Simulation summary

Within r2SCAN+rVV10 on rev-vdW-DF2 geometries, an ordered monolayer of the phosphonic acid C12H27O3P (R-PO(OH)2 → RPO3* + H2, R = dodecyl) on clean Ni(111) (1-molecule cell, 4.81 molecules/nm²) (remark: not checked against measurements; uncertain by about 0.2 μB) is found to have a spin moment of the ferromagnetic slab after coating minus that before of 0.1 μB per molecule.